DFT results

r2SCAN run on K2Ac2Ti3O10 in No. 139 finished: electron density-of-states effective mass = 1.2 m₀, effective conduction band density of states (300 K) = 3.3e+19 per cm³, CB1–CB2 separation = 0.57 eV, hole effective mass m_p* = 2.7 m₀, density of states effective mass of holes = 7.3 m₀, 300 K effective density of valence-band states N_V = 4.9e+20 per cm³
r2SCAN+rVV10 run on C17H16N2 in No. 2 finished: electron density-of-states effective mass = 5.2 m₀, effective conduction band density of states (300 K) = 3e+20 per cm³, CB1–CB2 separation = 0.08 eV, hole effective mass m_p* = 7.9 m₀, density of states effective mass of holes = 5.4 m₀, 300 K effective density of valence-band states N_V = 3.1e+20 per cm³
r2SCAN run on NdTb3S6 in No. 11 finished: electron density-of-states effective mass = 0.86 m₀, effective conduction band density of states (300 K) = 2e+19 per cm³, CB1–CB2 separation = 0.59 eV, hole effective mass m_p* = 0.75 m₀, density of states effective mass of holes = 0.99 m₀, 300 K effective density of valence-band states N_V = 2.5e+19 per cm³
r2SCAN+rVV10 run on (H3O)Br·2H2O in No. 1 finished: electron density-of-states effective mass = 0.43 m₀, effective conduction band density of states (300 K) = 7e+18 per cm³, CB1–CB2 separation = 2.27 eV, hole effective mass m_p* = 5.2 m₀, density of states effective mass of holes = 7.2 m₀, 300 K effective density of valence-band states N_V = 4.9e+20 per cm³
r2SCAN run on CsScV2O7 in No. 5 finished: electron density-of-states effective mass = 5.2 m₀, effective conduction band density of states (300 K) = 3e+20 per cm³, CB1–CB2 separation = 0.24 eV, hole effective mass m_p* = 4.7 m₀, density of states effective mass of holes = 4.9 m₀, 300 K effective density of valence-band states N_V = 2.7e+20 per cm³
r2SCAN run on CaLaPH2 in No. 63 finished: electron density-of-states effective mass = 0.67 m₀, effective conduction band density of states (300 K) = 1.4e+19 per cm³, CB1–CB2 separation = 0.20 eV, hole effective mass m_p* = 0.32 m₀, density of states effective mass of holes = 0.44 m₀, 300 K effective density of valence-band states N_V = 7.4e+18 per cm³
r2SCAN+rVV10 run on AuIrTe2 in No. 166 finished: electron density-of-states effective mass = 0.98 m₀, effective conduction band density of states (300 K) = 2.4e+19 per cm³, CB1–CB2 separation = 2.27 eV, hole effective mass m_p* = 0.86 m₀, density of states effective mass of holes = 2.3 m₀, 300 K effective density of valence-band states N_V = 8.7e+19 per cm³
r2SCAN+rVV10 run on C30H22 in P-1 finished: electron density-of-states effective mass = 11 m₀, effective conduction band density of states (300 K) = 9.3e+20 per cm³, CB1–CB2 separation = 0.33 eV, hole effective mass m_p* = 3.4 m₀, density of states effective mass of holes = 4.8 m₀, 300 K effective density of valence-band states N_V = 2.6e+20 per cm³
r2SCAN+rVV10 run on C11H10BF2IN2 in P-1 finished: electron density-of-states effective mass = 6.8 m₀, effective conduction band density of states (300 K) = 4.4e+20 per cm³, CB1–CB2 separation = 0.03 eV, hole effective mass m_p* = 7.9 m₀, density of states effective mass of holes = 8.6 m₀, 300 K effective density of valence-band states N_V = 6.3e+20 per cm³
r2SCAN+rVV10 run on C10H22I2N10NiS2 in P-1 finished: electron density-of-states effective mass = 11 m₀, effective conduction band density of states (300 K) = 9.8e+20 per cm³, separation between the lowest conduction band and the next one of the same spin = 0.07 eV, energy offset to the CBM of the other spin channel = 0.56 eV, hole effective mass m_p* = 29 m₀, density of states effective mass of holes = 8.5 m₀
r2SCAN+rVV10 run on CsZnCrSe3 in No. 11 finished: electron density-of-states effective mass = 0.57 m₀, effective conduction band density of states (300 K) = 1.1e+19 per cm³, separation between the lowest conduction band and the next one of the same spin = 0.36 eV, energy offset to the CBM of the other spin channel = 0.92 eV, hole effective mass m_p* = 1.5 m₀, density of states effective mass of holes = 1.5 m₀
r2SCAN+rVV10 run on C14H20N2O3 in No. 5 finished: electron density-of-states effective mass = 9.0 m₀, effective conduction band density of states (300 K) = 6.8e+20 per cm³, CB1–CB2 separation = 0.02 eV, hole effective mass m_p* = 7.3 m₀, density of states effective mass of holes = 6.2 m₀, 300 K effective density of valence-band states N_V = 3.8e+20 per cm³
r2SCAN+rVV10 run on EuBr2 in No. 164 finished: electron density-of-states effective mass = 1.1 m₀, effective conduction band density of states (300 K) = 3e+19 per cm³, separation between the lowest conduction band and the next one of the same spin = 1.93 eV, energy offset to the CBM of the other spin channel = 0.59 eV, hole effective mass m_p* = 21 m₀, density of states effective mass of holes = 20 m₀
r2SCAN+rVV10 run on Pb4As2S6ICl in No. 31 finished: electron density-of-states effective mass = 1.4 m₀, effective conduction band density of states (300 K) = 4e+19 per cm³, CB1–CB2 separation = 0.00 eV, hole effective mass m_p* = 0.65 m₀, density of states effective mass of holes = 1.5 m₀, 300 K effective density of valence-band states N_V = 4.4e+19 per cm³
r2SCAN+rVV10 run on Cs2CaAt2Cl2 in No. 139 finished: electron density-of-states effective mass = 0.30 m₀, effective conduction band density of states (300 K) = 4.2e+18 per cm³, CB1–CB2 separation = 0.10 eV, hole effective mass m_p* = 1.9 m₀, density of states effective mass of holes = 3.3 m₀, 300 K effective density of valence-band states N_V = 1.5e+20 per cm³
r2SCAN run on Cd4Be3Si3O12S in No. 218 finished: electron density-of-states effective mass = 0.44 m₀, effective conduction band density of states (300 K) = 7.3e+18 per cm³, CB1–CB2 separation = 1.62 eV, hole effective mass m_p* = 9.5 m₀, density of states effective mass of holes = 21 m₀, 300 K effective density of valence-band states N_V = 2.4e+21 per cm³
r2SCAN+rVV10 run on InGaSeS in No. 156 finished: electron density-of-states effective mass = 0.17 m₀, effective conduction band density of states (300 K) = 1.8e+18 per cm³, CB1–CB2 separation = 2.27 eV, hole effective mass m_p* = 0.43 m₀, density of states effective mass of holes = 1.3 m₀, 300 K effective density of valence-band states N_V = 3.7e+19 per cm³
r2SCAN+U run on K3Mn(AsO4)2 in No. 12 finished: electron density-of-states effective mass = 8.4 m₀, effective conduction band density of states (300 K) = 6.1e+20 per cm³, separation between the lowest conduction band and the next one of the same spin = 2.40 eV, hole effective mass m_p* = 12 m₀, density of states effective mass of holes = 12 m₀, 300 K effective density of valence-band states N_V = 1.1e+21 per cm³
r2SCAN+rVV10 run on C7H7NO4S in No. 14 finished: electron density-of-states effective mass = 6.6 m₀, effective conduction band density of states (300 K) = 4.2e+20 per cm³, CB1–CB2 separation = 0.00 eV, hole effective mass m_p* = 24 m₀, density of states effective mass of holes = 11 m₀, 300 K effective density of valence-band states N_V = 8.7e+20 per cm³
r2SCAN+rVV10 run on C12H11BrN2O2S in No. 2 finished: electron density-of-states effective mass = 7.1 m₀, effective conduction band density of states (300 K) = 4.8e+20 per cm³, CB1–CB2 separation = 0.18 eV, hole effective mass m_p* = 3.7 m₀, density of states effective mass of holes = 6.1 m₀, 300 K effective density of valence-band states N_V = 3.8e+20 per cm³
r2SCAN+U run on LiAc2FeO6 in No. 225 finished: electron density-of-states effective mass = 1.5 m₀, effective conduction band density of states (300 K) = 4.7e+19 per cm³, separation between the lowest conduction band and the next one of the same spin = 0.43 eV, hole effective mass m_p* = 2.3 m₀, density of states effective mass of holes = 8.3 m₀, 300 K effective density of valence-band states N_V = 6e+20 per cm³
r2SCAN+U run on Sr2CoWO6 in P-1 finished: electron density-of-states effective mass = 2.1 m₀, effective conduction band density of states (300 K) = 7.4e+19 per cm³, separation between the lowest conduction band and the next one of the same spin = 0.46 eV, hole effective mass m_p* = 5.6 m₀, density of states effective mass of holes = 8.3 m₀, 300 K effective density of valence-band states N_V = 5.9e+20 per cm³
r2SCAN run on Ga11O15N in P1 finished: electron density-of-states effective mass = 0.26 m₀, effective conduction band density of states (300 K) = 3.3e+18 per cm³, CB1–CB2 separation = 2.55 eV, hole effective mass m_p* = 3.3 m₀, density of states effective mass of holes = 6.4 m₀, 300 K effective density of valence-band states N_V = 4.1e+20 per cm³
r2SCAN+rVV10 run on Cs2PbIBrCl2 in No. 107 finished: electron density-of-states effective mass = 0.82 m₀, effective conduction band density of states (300 K) = 1.9e+19 per cm³, CB1–CB2 separation = 0.00 eV, hole effective mass m_p* = 0.48 m₀, density of states effective mass of holes = 1.2 m₀, 300 K effective density of valence-band states N_V = 3.4e+19 per cm³
r2SCAN+rVV10 run on SiSeS in Cmmm finished: electron density-of-states effective mass = 0.71 m₀, effective conduction band density of states (300 K) = 1.5e+19 per cm³, CB1–CB2 separation = 0.57 eV, hole effective mass m_p* = 1.3 m₀, density of states effective mass of holes = 5.7 m₀, 300 K effective density of valence-band states N_V = 3.4e+20 per cm³
r2SCAN+U+rVV10 run on NaTl2MnCl6 in No. 87 finished: electron density-of-states effective mass = 3.2 m₀, effective conduction band density of states (300 K) = 1.4e+20 per cm³, separation between the lowest conduction band and the next one of the same spin = 3.46 eV, energy offset to the CBM of the other spin channel = 2.45 eV, hole effective mass m_p* = 2.6 m₀, density of states effective mass of holes = 2.3 m₀
r2SCAN run on Rb4TlY3O8 in No. 166 finished: electron density-of-states effective mass = 0.40 m₀, effective conduction band density of states (300 K) = 6.3e+18 per cm³, CB1–CB2 separation = 2.07 eV, hole effective mass m_p* = 1.8 m₀, density of states effective mass of holes = 4.1 m₀, 300 K effective density of valence-band states N_V = 2.1e+20 per cm³
r2SCAN+rVV10 run on KThSb2Se6 in P21/c finished: electron density-of-states effective mass = 1.8 m₀, effective conduction band density of states (300 K) = 6e+19 per cm³, CB1–CB2 separation = 0.00 eV, hole effective mass m_p* = 0.76 m₀, density of states effective mass of holes = 1.2 m₀, 300 K effective density of valence-band states N_V = 3.4e+19 per cm³
r2SCAN+rVV10 run on CsAg2YBr6 in No. 146 finished: electron density-of-states effective mass = 0.34 m₀, effective conduction band density of states (300 K) = 5e+18 per cm³, CB1–CB2 separation = 0.95 eV, hole effective mass m_p* = 1.3 m₀, density of states effective mass of holes = 4.2 m₀, 300 K effective density of valence-band states N_V = 2.1e+20 per cm³
r2SCAN run on SrZrN2 in R-3m finished: electron density-of-states effective mass = 0.79 m₀, effective conduction band density of states (300 K) = 1.8e+19 per cm³, CB1–CB2 separation = 4.24 eV, hole effective mass m_p* = 0.55 m₀, density of states effective mass of holes = 0.96 m₀, 300 K effective density of valence-band states N_V = 2.4e+19 per cm³
r2SCAN+rVV10 run on CsBaAs3 in No. 12 finished: electron density-of-states effective mass = 2.6 m₀, effective conduction band density of states (300 K) = 1e+20 per cm³, CB1–CB2 separation = 0.34 eV, hole effective mass m_p* = 3.3 m₀, density of states effective mass of holes = 4.9 m₀, 300 K effective density of valence-band states N_V = 2.8e+20 per cm³
r2SCAN run on TlZnPO4 in P21 finished: electron density-of-states effective mass = 1.1 m₀, effective conduction band density of states (300 K) = 3.1e+19 per cm³, CB1–CB2 separation = 0.14 eV, hole effective mass m_p* = 5.7 m₀, density of states effective mass of holes = 11 m₀, 300 K effective density of valence-band states N_V = 9.1e+20 per cm³